{"compound": "CuInP2Se6", "system": "sheet, +2% uniaxial strain along a shortest lattice vector", "method": "rVV10", "electron affinity [eV]": 4.62}
{"compound": "ordered Hf0.8Ti0.2Se2", "system": "freestanding sheet", "method": "LAK", "electron affinity [eV]": 5.26}
{"compound": "Sn2PtSSe5", "system": "freestanding sheet", "method": "PBE0@PBE", "remark": "doubtful", "electron affinity [eV]": 4.20}
{"compound": "ordered GeSe0.5Te0.5", "system": "freestanding sheet", "method": "rev-vdW-DF2", "electron affinity [eV]": 3.86}
{"compound": "Bi3SbS6", "system": "freestanding sheet", "method": "DFT (LDA)", "remark": "doubtful", "electron affinity [eV]": 5.52}
{"compound": "Bi3Sb3SeS2Te6", "system": "sheet, +1.6% biaxial strain in its plane", "method": "DFT (PBEsol)", "remark": "doubtful", "electron affinity [eV]": 4.41}
{"compound": "Bi2SeTe2", "system": "sheet", "method": "DFT (PBE)", "electron affinity [eV]": 4.63}
{"compound": "ordered WS1.5Se0.5", "system": "freestanding sheet", "method": "PBE0@PBE", "remark": "doubtful", "electron affinity [eV]": 2.83}
{"compound": "Sn3S2Se4", "system": "freestanding sheet", "method": "PBEsol+SOC", "remark": "doubtful", "electron affinity [eV]": 5.13}
{"compound": "GeSb2SeTe3", "system": "freestanding sheet, under an in-plane biaxial strain of +2%", "method": "HSE06@PBE", "remark": "doubtful", "electron affinity [eV]": 3.96}
{"compound": "Al2SeS", "system": "sheet", "method": "DFT (PBE)", "remark": "doubtful", "electron affinity [eV]": 4.01}
{"compound": "TiSn2S6", "system": "freestanding sheet, under an in-plane biaxial strain of +1.5%", "method": "DFT (LDA)", "electron affinity [eV]": 6.10}